Computed values

formula & symmetry & experiment & method & result \\
\hline
SrNi$_{7}$Si$_{3}$ & P4/nmm, #129 & - & DFT-r2SCAN & density 6.38 g/cm³; cohesive energy 4.81 eV/atom; states at Fermi level 0.562 per eV per atom \\
SrZn$_{4}$Se$_{5}$ & P2$_{1}$3, #198 & - & r²SCAN+rVV10 & density 5.21 g/cm³; energy above competing phases 76 meV/atom; cohesive energy 3.28 eV/atom \\
TiW$_{2}$C$_{2}$ & R$\bar{3}$m, #166 & - & DFT-r2SCAN & density 12.75 g/cm³; energy above competing phases 37 meV/atom; cohesive energy 7.62 eV/atom; states at Fermi level 0.48 per eV per atom \\
LiPN$_{2}$ & I$\bar{4}$2d, #122 & - & r²SCAN+rVV10 & density 2.97 g/cm³; cohesive energy 4.70 eV/atom \\
CaCuVO$_{4}$F & C2/c, #15 & - & DFT-r2SCAN & density 3.95 g/cm³; energy above competing phases 45 meV/atom; cohesive energy 5.39 eV/atom \\
RuSbAs & P2$_{1}$2$_{1}$2$_{1}$, #19 & RuSbAs (loellingite, Pnnm): density = 8.45 g/cm³ (298 K) & DFT-r2SCAN & density 8.63 g/cm³; energy above competing phases 24 meV/atom; cohesive energy 4.25 eV/atom \\
KZnHTe & P6$_{3}$mc, #186 & - & r²SCAN+rVV10 & density 3.94 g/cm³; energy above competing phases 7 meV/atom; cohesive energy 2.50 eV/atom \\
Be$_{2}$BPN$_{4}$ & I$\bar{4}$2m, #121 & - & DFT-r2SCAN & density 3.35 g/cm³; energy above competing phases 81 meV/atom; cohesive energy 5.67 eV/atom \\
Sr4Sb6O19 & Pn-3 & - & DFT-r2SCAN & density 5.49 g/cm³; energy above competing phases 67 meV/atom; cohesive energy 4.75 eV/atom \\
Ta$_{4}$Sb$_{7}$Se$_{17}$ & P3, #143 & - & r²SCAN+D4 & density 6.67 g/cm³; energy above competing phases 60 meV/atom; states at Fermi level 0.21 per eV per atom \\
KNbTe$_{2}$ & P6$_{3}$/mmc, #194 & - & DFT-r2SCAN & density 5.67 g/cm³; energy above competing phases 58 meV/atom; cohesive energy 3.74 eV/atom \\
La$_{2}$Pt$_{6}$Si & R$\bar{3}$m, #166 & - & DFT (LDA) & density 15.24 g/cm³; energy above competing phases -8 meV/atom; states at Fermi level 0.37 per eV per atom \\
BaCu2CdO4 & I-42m & - & DFT-PBEsol & density 6.78 g/cm³; energy above competing phases 69 meV/atom; states at Fermi level 0.28 per eV per atom \\
WFeAl$_{2}$Si$_{2}$ & Pmma, #51 & - & DFT-r2SCAN & density 7.37 g/cm³; energy above competing phases 85 meV/atom; cohesive energy 5.06 eV/atom \\
Be$_{7}$C$_{2}$N$_{2}$ & Fd$\bar{3}$m, #227 & - & DFT-r2SCAN & density 2.58 g/cm³; energy above competing phases 82 meV/atom; cohesive energy 5.29 eV/atom \\
BaSc$_{8}$Sn$_{2}$Te$_{8}$ & P2/m, #10 & - & DFT-r2SCAN & density 5.23 g/cm³; energy above competing phases 44 meV/atom; cohesive energy 4.41 eV/atom; states at Fermi level 0.28 per eV per atom \\
Ba$_{2}$ZrNbO$_{6}$ & R3, #146 & - & DFT-r2SCAN & density 6.10 g/cm³; energy above competing phases 76 meV/atom; cohesive energy 6.60 eV/atom \\
GdZn$_{3}$N$_{16}$H$_{32}$SeCl$_{7}$ & Pm, #6 & - & r²SCAN+rVV10 & density 2.63 g/cm³; energy above competing phases 155 meV/atom; cohesive energy 3.39 eV/atom \\
PbMn$_{3}$(PO$_{4}$)$_{3}$ & Imma, #74 & - & r²SCAN+U & density 4.56 g/cm³; energy above competing phases -17 meV/atom \\
Mg7Co2O9 & Fm-3m & - & r²SCAN+U & density 4.25 g/cm³; energy above competing phases 5 meV/atom \\
delafossite copper indium oxide & - & - & r²SCAN+rVV10 & density 6.45 g/cm³; energy above competing phases 35 meV/atom; cohesive energy 4.48 eV/atom \\
CsSc$_{2}$PaS$_{4}$ & P6$_{3}$/mmc, #194 & - & DFT-r2SCAN & density 5.45 g/cm³; energy above competing phases 19 meV/atom; cohesive energy 5.30 eV/atom; states at Fermi level 0.39 per eV per atom \\
CaMg9Si10As20 & P21 & - & DFT-r2SCAN & density 3.56 g/cm³; energy above competing phases 26 meV/atom; cohesive energy 3.47 eV/atom \\
HfNb12Se25 & Pm & - & r²SCAN+rVV10 & density 5.40 g/cm³; energy above competing phases 61 meV/atom; cohesive energy 5.09 eV/atom; states at Fermi level 0.27 per eV per atom \\
CsSc$_{3}$Te$_{4}$ & P$\bar{3}$m1, #164 & - & r²SCAN+rVV10 & density 5.30 g/cm³; energy above competing phases 6 meV/atom; cohesive energy 4.35 eV/atom; states at Fermi level 0.36 per eV per atom \\
Zn2GeO4 & P4122 & Zn2GeO4 (R-3): density = 4.823 g/cm³ & r²SCAN+rVV10 & density 6.16 g/cm³; energy above competing phases -31 meV/atom; cohesive energy 4.50 eV/atom \\
Hf4Ir2Pd2Sn2SbAs & R3m & - & DFT-r2SCAN & density 11.80 g/cm³; energy above competing phases 23 meV/atom; cohesive energy 5.88 eV/atom \\
CaMg2Se3 & P-3m1 & - & r²SCAN+rVV10 & density 4.09 g/cm³; energy above competing phases 20 meV/atom; cohesive energy 4.07 eV/atom \\
Ba$_{2}$RhPd & P$\bar{3}$m1, #164 & - & DFT-r2SCAN & density 6.71 g/cm³; cohesive energy 3.77 eV/atom; states at Fermi level 0.308 per eV per atom \\
zinc sulphide (ZnS) & P6$_{4}$22, #181 & ZnS (wurtzite 2H, P63mc): density = 4.09 g/cm³ (X-ray density) & DFT-PBEsol & density 4.67 g/cm³; energy above competing phases 163 meV/atom \\
Sc3Pd20Ge6 & Fm-3m & - & DFT-r2SCAN & density 9.70 g/cm³; energy above competing phases 72 meV/atom; cohesive energy 4.66 eV/atom; states at Fermi level 0.41 per eV per atom \\
Pa$_{2}$CuAu$_{3}$ & P6/mmm, #191 & - & DFT-r2SCAN & density 15.37 g/cm³; energy above competing phases 11 meV/atom; cohesive energy 4.95 eV/atom; states at Fermi level 0.39 per eV per atom \\